a CuInP2S6-type monolayer of CuBiP2S6, relaxed from a polar start, dipole pointing up by r2SCAN+rVV10 (remark: this method missed its lab check) -> out-of-plane displacement of the mobile cation from the layer midplane, positive upward 1.355 Å
wurtzite AlN [P63mc], Ge on Al's site next to interstitial H, charge 0, Cs symmetry by RPBE at r2SCAN's lattice -> d(H–Ge) at the defect 1.722 Å